Calculated properties

With r²SCAN, we obtain for MgCdZnS3 (R3m) (-1% uniaxial strain along [11-20]) a strain energy E_s of 0.439 meV atom⁻¹ and a σ (uniaxial, tension positive) of -0.629 GPa.
Calculations on magnesium gallium selenide (Fd3̄m) with r²SCAN yield an electron effective mass of 0.36 m_e.